Formula	Space group	Case	Theory	Remark	Near-Fermi-level density of states (DOS, window half-width ≈ 0.4 eV) [states/eV per atom]
Zr2AuC	P63/mmc	neutral Zr vacancy, 32-atom cell	OFR2	-	0.691
RhPtPd6	No. 123	neutral vacant Pd site (next to 8 Pd and 4 Pt), 32 atoms per supercell	hybrid DFT (HSE06)	-	1.135
Ta2CrRu	No. 225	Mn at the Ru position, 1 in every 8 substituted	DFT-PBEsol	-	0.431
MAX-phase V2GaC	-	Y at the vanadium position, 25% Y doping	MVS	doubtful: the average over energy may be far from the value at the Fermi level itself, and can even change the other way	0.517